r²SCAN run on In at the Rh(111)/β-Si3N4(0001) coincidence interface, substituting on the most open Rh site, one solute atom per 1.56 nm², matched at 25:3 surface cells, rotated by 30°, Si3N4 strained by 2% and 2% (remark: not checked against measurements; an idealized interface, with no sites tried inside the Si3N4) finished: segregation energy ΔE_seg from a bulk Rh substitutional site (negative if bound) = -0.76 eV
r²SCAN run on amorphous InZnO_x (In/Zn = 1/2), O atom (bonded to 3 In and 1 Zn; 3.00 Å from the defect) at an O vacancy holding two H (charge 0; as two H on metals; the missing O was bonded to 1 In and 3 Zn; nearest metals Zn at 1.8 Å, In at 1.8 Å, Zn at 2.2 Å, Zn at 2.7 Å and In at 3.2 Å) (remark: such values missed their lab check; a learned potential made the glass) finished: ¹⁷O quadrupolar coupling constant C_Q = 1.98 MHz, quadrupolar asymmetry parameter ηQ = 0.81
HSE06-D3(BJ)//r²SCAN+rVV10 run on 4H-SiC(11-20) surface covered with H atoms, neutral S atom on C's site, 1.07 nm² cell (remark: its k-points omit Γ, so the gap may be too wide; the dopant has lost some of that site's bonds) finished: computed Eg,slab (surface states included), S in the outermost atomic layer = 2.76 eV, E_HOMO of the slab with S in the top atomic layer, referenced to the vacuum level = -4.42 eV, slab LUMO energy with S in the top atomic layer, vacuum-referenced = -1.67 eV, computed gap of the thin slab with its surface states (with S in the top atomic layer, without that site's H) = 1.44 eV, highest occupied level of the slab (with S in the top atomic layer, without that site's H, relative to vacuum) = -3.80 eV, lowest unoccupied level of the slab (with S in the top atomic layer, without that site's H, relative to vacuum) = -2.36 eV
HSE06 on r²SCAN geometries run on amorphous InGaO_x (In/Ga = 1/5), O atom (bonded to 3 Ga; 2.07 Å from the defect) at an O vacancy holding two H (charge +2; as one H on metal and a hydroxyl; the missing O was bonded to 3 Ga; nearest metals Ga at 1.9 Å, Ga at 1.9 Å, Ga at 3.1 Å, Ga at 3.8 Å and Ga at 3.9 Å) (remark: such values missed their lab check; a learned potential made the glass) finished: ¹⁷O quadrupolar coupling constant C_Q = 2.60 MHz